the reaction CH₃OH* → CH₂OH* + H* on Ru(101̄5) precovered with 0.6 p-cymene per nm² (1.69 nm² cell, cymene: p-cymene) was studied in harmonic transition-state theory on r2SCAN+rVV10//rev-vdW-DF2 (remark: the same calculation in rev-vdW-DF2 missed its lab check on clean surfaces' barriers; the search may have missed a lower arrangement of the layer; any barrier to entering the layer is left out), where its log₁₀ of the reaction probability per gas-surface collision at 300 °C, without blocking by the layer equals 0.0.

the reaction N2H4* → NH2NH* + H* on Rh(111) precovered with 3.0 PF3 per nm² (1.01 nm² cell) was studied in harmonic transition-state theory on optB88-vdW//rev-vdW-DF2 (remark: the same calculation in rev-vdW-DF2 missed its lab check on clean surfaces' barriers; any barrier to entering the layer is left out), where its log₁₀ of the reaction probability per gas-surface collision at 300 °C, without blocking by the layer equals 0.0.

the reaction NH3* → NH2* + H* on Mo(321) precovered with 1.2 PhEt per nm² (1.67 nm² cell, PhEt: ethylbenzene) was studied in harmonic transition-state theory on r2SCAN+rVV10//rev-vdW-DF2 (remark: the same calculation in rev-vdW-DF2 missed its lab check on clean surfaces' barriers; any barrier to entering the layer is left out), where its log₁₀ of the reaction probability per gas-surface collision at 300 °C, without blocking by the layer equals 0.0.

the decomposition of *HCOOH to *HCO and *OH on CO-modified Ir(111) (CO coverage 3.9 nm⁻²) (A = 1.03 nm²) was studied in harmonic transition-state theory on r2SCAN+rVV10//rev-vdW-DF2 (remark: the same calculation in rev-vdW-DF2 missed its lab check on clean surfaces' barriers; any barrier to entering the layer is left out), where its log₁₀ of the reaction probability per gas-surface collision at 300 °C, without blocking by the layer equals -0.4.